{"formula": "ordered HgS₀.₈Se₀.₂", "sg": "Cm", "xc": "r²SCAN", "avg. NN distance at the Hg site (4 neighbors) [Å]": 2.594}
{"formula": "HfTi₂NiSi₄", "sg": "Pm", "case": "-3% biaxial strain in the (010) plane", "xc": "PET-OMat-S (machine-learned potential)", "energy relative to the unstrained structure [meV/atom]": 20.00, "mean in-plane stress σ_∥ (positive = tensile) [GPa]": -7.609}
{"formula": "ordered CdS₀.₂₅Se₀.₅Te₀.₂₅", "sg": "P3m1", "case": "+2% biaxial strain in the (0001) plane, other dimensions held", "xc": "LDA", "calculated energy band gap [eV]": 0.0}
{"formula": "GeSb₂Se₂Te₂", "case": "ultrathin sheet, +2% uniaxial strain in its plane, at right angles to a shortest lattice vector", "xc": "HSE06@PBE", "remark": "doubtful", "ionisation energy [eV]": 4.7}
{"formula": "SnPbSi₂O₈", "sg": "Imm2", "xc": "PBEsol", "formation enthalpy [eV atom⁻¹]": -1.9}
{"formula": "MnCd", "sg": "Pm-3m", "xc": "PBE", "V/N [A^3/atom]": 18}
{"formula": "ordered BiSbSe₀.₅Te₂.₅", "sg": "R3m", "case": "-2.25% biaxial strain in the (0001) plane", "xc": "PBE+D3(BJ)", "strain along the (0001) plane normal [%]": 2.469}
{"formula": "Mg3FeSi2O8", "sg": "Pmc21", "xc": "revPBE", "net magnetic moment μ [μ_B/atom]": 0.3}
{"formula": "TaSe₂", "case": "ultrathin sheet", "xc": "PBEsol", "minimum optical phonon frequency ω_min at the Γ point (imaginary modes negative) [cm⁻¹]": 135.0}
{"formula": "WMoN", "sg": "R3m", "case": "at 3 GPa", "xc": "r²SCAN", "calculated energy band gap [eV]": 0.0}
{"formula": "RuCoNiSi₆", "sg": "P3m1", "xc": "SevenNet-l3i5 (machine-learned potential)", "V/N [A^3/atom]": 14}
{"formula": "ordered AlAs₀.₂Sb₀.₈", "sg": "R3m", "xc": "PBEsol", "length of lattice vector a [Å]": 4.295, "lattice parameter c [Å]": 52.61, "crystal density [g/cc]": 4.130, "average nearest-neighbor distance [Å]": 2.604, "smallest first-neighbour distance of aluminum [Å]": 2.470, "longest Al bond length in the first coordination shell [Å]": 2.669}
{"formula": "Sn₆C₅Ge", "sg": "P3m1", "case": "at 8 GPa", "xc": "LDA", "length of lattice vector a [Å]": 3.512, "lattice parameter c [Å]": 18.18, "crystal density [g/cc]": 7.224, "average nearest-neighbor distance [Å]": 2.167, "smallest first-neighbour distance of carbon [Å]": 2.129, "longest C bond length in the first coordination shell [Å]": 2.146}
{"formula": "Pt₃Zn₃Sn₂", "sg": "P-6m2", "xc": "PET-OMat-S (machine-learned potential)", "minimum optical phonon frequency ω_min at the Γ point (imaginary modes negative) [cm⁻¹]": 26.71}
{"formula": "WC-type NbN", "sg": "P-6m2", "case": "+0.5% uniaxial strain along [0001]", "xc": "MACE-MPA-0 (machine-learned potential)", "remark": "without LO-TO splitting", "ω_max(Γ) [cm⁻¹]": 543}
{"formula": "LuYAl₂O₆", "sg": "Fm-3m", "xc": "MACE-MPA-0 (machine-learned potential)", "formation enthalpy [eV atom⁻¹]": -3.3}
{"formula": "KLaWO4", "sg": "I4mm", "xc": "MACE-MPA-0 (machine-learned potential)", "minimum optical phonon frequency ω_min at the Γ point (imaginary modes negative) [cm⁻¹]": -74.21}
{"formula": "ordered NiGe₀.₂₅Si₀.₇₅", "sg": "Pm", "case": "on the lattice of Pt4GeSi3", "xc": "PBE", "calculated energy band gap [eV]": 0.0}
{"formula": "NbSe2", "case": "sheet", "xc": "AM05", "density of states within about 0.2 eV of the Fermi energy [states/eV per atom]": 0.905}
{"formula": "ScTaO4", "sg": "P-4m2", "xc": "MACE-MPA-0 (machine-learned potential)", "V/N [A^3/atom]": 11}
{"formula": "ZrPtS2Se2", "case": "sheet, +0.75% uniaxial strain in its plane, at right angles to a shortest lattice vector", "xc": "PBE", "length of lattice vector a [Å]": 3.688, "b-axis lattice constant [Å]": 6.095, "average nearest-neighbor distance [Å]": 2.492, "height difference Δz between the highest and lowest atoms [Å]": 3.303, "smallest first-neighbour distance of zirconium [Å]": 2.507, "longest Zr bond length in the first coordination shell [Å]": 2.772}
{"formula": "VNbO₄", "sg": "Cmmm", "xc": "r²SCAN", "remark": "doubtful: the cells may be in different spin or electronic states, so their differences needn't come from the stated change", "lattice parameter c [Å]": 3.081, "smallest first-neighbour distance of vanadium [Å]": 2.007}
{"formula": "CrMn₅GaGe", "sg": "Amm2", "xc": "MACE-MPA-0 (machine-learned potential)", "remark": "doubtful: it relaxed to a cell whose proportions differ from the given one's by over 8%; without LO-TO splitting", "ω_max(Γ) [cm⁻¹]": 262}
{"formula": "ordered AlTa₀.₅Nb₀.₅N₂O", "sg": "P1", "case": "-2.4% uniaxial strain along [100]", "xc": "PBE", "remark": "doubtful", "effective mass of electrons [mₑ]": 4.13}